Calculated properties

With HSE06+D3, we obtain for Bi4Sb2Se9 (No. 2) an enthalpy of mixing ΔH_mix from the R-3m end members Bi2Se3 and Sb2Se3 of -3.783 meV/atom.
Calculations on BiSb5Se9 (No. 8) with TM (remark: doubtful: it includes the strain energy of another functional's geometry) yield an enthalpy of mixing ΔH_mix from the R-3m end members Bi2Se3 and Sb2Se3 of 0.224 meV/atom.